When gallium antimonide (GaSb) (space group I-4m2) is calculated with LDA, the N(E) within ~0.2 eV of EF is 0.375 states/eV per atom and the Fermi-surface average of vF is 12.35 10⁵ m/s.
We ran PBEsol on TaTiCN (space group R3m) and found that its N(E) within ~0.2 eV of EF is 0.326 states/eV per atom and its Fermi-surface average of vF is 6.848 10⁵ m/s.